When the (101) surface of CuGe2As3 (Cc) is calculated with r2SCAN meta-GGA (remark: on the second side of (101), next to As and Ge), the E_ads(dissociated H₂, adjacent fragments, r2SCAN) is -0.97 eV.

We ran r2SCAN+U on Mg₂MnF₆ (No. 162) and found that its rigidity modulus is 44 GPa and its Young's modulus is 113 GPa.

When Sn₂O₃ (No. 148) is calculated with HSE06 hybrid DFT, the calculated VBM–CBM gap is 3.2 eV.

When MnPt₅Ge (No. 123) is calculated with r2SCAN meta-GGA, the rigidity modulus is 78 GPa and the Young's modulus is 209 GPa.

When Fe₁₃Ga₃ (No. 38) is calculated with r2SCAN meta-GGA, the magnetization M is 2.1 μ_B/atom.

We ran r2SCAN+rVV10 on Ti₂V₂C₃ (No. 166) and found that its rigidity modulus is 155 GPa and its Young's modulus is 384 GPa.

We ran r2SCAN+U+rVV10 on the (0001) surface of AgRhO2 (P63/mmc) and found that its surface energy per unit area is 1.5 J/m2.

We ran r2SCAN+rVV10 on AgPbBr₃ (No. 161) and found that its incompressibility is 32 GPa.

When Fe₆CoSi (No. 160) is calculated with r2SCAN+rVV10, the incompressibility is 188 GPa.

When Ba₇PbGa₃₂O₅₆ (No. 5) is calculated with r2SCAN meta-GGA, the magnetization M is 0.0 μ_B/atom.

We ran r2SCAN meta-GGA on Tl₂Cu₂GeTe₄ (No. 72) and found that its magnetization M is 0.0 μ_B/atom.

We ran r2SCAN meta-GGA on Sc₄FeAl₃ (No. 123) and found that its spin polarization of the current (negative for minority spin) is 25 %, its minimum plasma frequency over all directions is 2.70 eV, its ħω_p (largest principal component) is 3.57 eV, its resistivity scaling figure of merit ρ0 × λ is 19.3 10⁻¹⁶ Ω m², its ρλ along the best axis is 16.4 10⁻¹⁶ Ω m² and its resistivity × electron MFP, worst axis is 30.0 10⁻¹⁶ Ω m².